Q: What does ωB97X-D3(BJ) give for the transition state of the gas-phase ligand exchange Ir(acac)3 + BH3 → IrH(acac)2 + BH2OC(CH3)(CHC(CH3)(O)) (singlet path, step 1 of 2; acac: acetylacetonate)?
A: The Ir–O distance (bond broken in the reaction) is 2.06 Å, the Mayer bond order for the iridium–oxygen bond that undergoes cleavage in the reaction is 0.55, the B–H distance (bond broken in the reaction) is 1.23 Å, the Mayer bond order for the boron–hydrogen bond that undergoes cleavage in the reaction is 0.83, the r_Ir–H (bond formed during the reaction) is 2.28 Å and the Mayer bond order for the iridium–hydrogen bond established in the course of the reaction is 0.14.